First-principles data

crystal; system; method; remark; result
clean Mo(110); "MoCl5 adsorbed on a full inhibitor layer of diethyl disulfide (bound by Et2S2 → 2 C2H5S*; 2.6 per nm²), less one molecule per cell,, 1.54 nm² cell, gas at 10 Pa"; transition-state theory on optB88-vdW//r²SCAN+rVV10; "not checked against measurements; the inhibitors move aside, over an unknown barrier; with estimated vibrations"; log10 of the equilibrium fractional coverage by the intact molecule, ignoring reactions (400 °C) 0.0
gaseous Mo(OMe)3⁻; triplet, anion of: trimethoxomolybdenum; ωB97M-V//ωB97X-D3(BJ); the singlet is spin-contaminated, so the true gap is probably about twice this; electronic energy of the singlet relative to the triplet 0.39 eV
amorphous HfO2 with 6.7×10¹⁴ OH/cm²; "bis(ethylcyclopentadienyl)ruthenium adsorbed on a full inhibitor layer of (dimethylamino)trimethylsilane (bound by SiMe3(NMe2) + H* → SiC3H9* + C2H7N; 2.5 per nm²), less one molecule per cell,, 1.19 nm² cell"; rev-vdW-DF2//r²SCAN+rVV10; "not checked against measurements; one patch of a glass that a learned potential made"; molecular adsorption energy (negative if bound) -0.91 eV
the reaction HCOOH* → COOH* + H* on Ru(10-15); -; RPBE//rev-vdW-DF2; not checked against measurements; reaction energy (each species adsorbed separately) -0.65 eV